Calculated properties

NaLi2AuI4 in I-42m, on the lattice of NaLi2AgI4; mBEEF; calculated minimum direct band gap: 2.908 eV
AsCs₂F₅ in I4mm, no. 107; DFT-LDA; electron band mass: 1.72 m_0
Br₄MgV in P2/m, no. 10; DFT-LDA; net spin moment: 0.50 μB/atom
AsAu₂CuSe₄ in I4̄2m, no. 121; r2SCAN+SOC; mean atomic volume: 24.1 Å3/atom